Sc3CoIn2 in P4/mmm, -1.2% biaxial strain in the (110) plane
functional: PBEsol+SOC
remark: doubtful
electronic DOS in a window of about ±0.2 eV centered on the Fermi energy: 0.513 states/eV per atom

dhcp palladium in P63/mmc, under uniaxial strain of +1.6% in the [11-20] direction
functional: r2SCAN
electronic DOS in a window of about ±0.2 eV centered on the Fermi energy: 2.065 states/eV per atom
avg. Fermi velocity vF: 2.424 10⁵ m/s
E_strain: 0.609 meV per atom
uniaxial stress (+ tensile, − compressive): 0.758 GPa

TiNb5 in C2/m
functional: HISS
electronic DOS in a window of about ±0.2 eV centered on the Fermi energy: 1.036 states/eV per atom

MoRh2 in Cmcm, with the lattice vectors of MoPd2
functional: PBEsol
electronic DOS in a window of about ±0.2 eV centered on the Fermi energy: 0.988 states/eV per atom
unscreened plasma energy averaged over polarisation directions: 4.680 eV
direction-averaged ρλ: 8.846 10⁻¹⁶ Ω m²

RhPt2Sn2 in P-3m1, on the lattice of RhPt2Ga2
functional: r2SCAN
electronic DOS in a window of about ±0.2 eV centered on the Fermi energy: 0.572 states/eV per atom

titanium nitride (TiN) in P-62m
functional: LDA
electronic DOS in a window of about ±0.2 eV centered on the Fermi energy: 0.842 states/eV per atom

VN2S6 in R3
functional: SOGGA11
electronic DOS in a window of about ±0.2 eV centered on the Fermi energy: 0.392 states/eV per atom

D019 lanthanum trialuminide
functional: PBEsol
remark: doubtful
electronic DOS in a window of about ±0.2 eV centered on the Fermi energy: 0.324 states/eV per atom

NbSnS2Se2 in P-3m1, ε_biax = +2.4% in the (0001) plane
functional: r²SCAN+D3(BJ)
electronic DOS in a window of about ±0.2 eV centered on the Fermi energy: 0.395 states/eV per atom
E_strain: 12.54 meV per atom
half-trace of the in-plane stress tensor (compression negative): 3.615 GPa

BaMgAu2 in R-3m
functional: r2SCAN
electronic DOS in a window of about ±0.2 eV centered on the Fermi energy: 0.483 states/eV per atom
avg. Fermi velocity vF: 6.302 10⁵ m/s
unscreened plasma energy averaged over polarisation directions: 4.882 eV
ab-plane unscreened plasma frequency: 5.464 eV
Drude plasma frequency for light polarized along c: 3.435 eV
direction-averaged ρλ: 15.68 10⁻¹⁶ Ω m²

MoMnFeAl in P4mm, +3.6% biaxial strain in the (100) plane, other dimensions held
functional: MS1
electronic DOS in a window of about ±0.2 eV centered on the Fermi energy: 0.358 states/eV per atom
avg. Fermi velocity vF: 2.690 10⁵ m/s
E_strain: 48.50 meV per atom
half-trace of the in-plane stress tensor (compression negative): 15.55 GPa

HfZr2Au in P4/mmm
functional: r2SCAN
electronic DOS in a window of about ±0.2 eV centered on the Fermi energy: 0.758 states/eV per atom
avg. Fermi velocity vF: 2.780 10⁵ m/s

Ta2Pt in I4/mmm
functional: PBEsol
electronic DOS in a window of about ±0.2 eV centered on the Fermi energy: 0.961 states/eV per atom
avg. Fermi velocity vF: 3.903 10⁵ m/s
second-order elastic constant C11: 377.0 GPa
second-order elastic constant C12: 158.1 GPa
second-order elastic constant C13: 183.4 GPa
second-order elastic constant C33: 415.3 GPa

PtAu in R-3m
functional: HSE03
electronic DOS in a window of about ±0.2 eV centered on the Fermi energy: 0.375 states/eV per atom
avg. Fermi velocity vF: 9.670 10⁵ m/s

TiNbCoSi2 in I-4m2, at 2.5 GPa
functional: PBEsol
electronic DOS in a window of about ±0.2 eV centered on the Fermi energy: 0.882 states/eV per atom
spin polarisation of the electronic states near the Fermi level: 7.72 %
largest atomic spin magnetic moment: 1.035 Bohr magnetons

TaHf2Mo3Al2 in C2
functional: HSE06
electronic DOS in a window of about ±0.2 eV centered on the Fermi energy: 0.633 states/eV per atom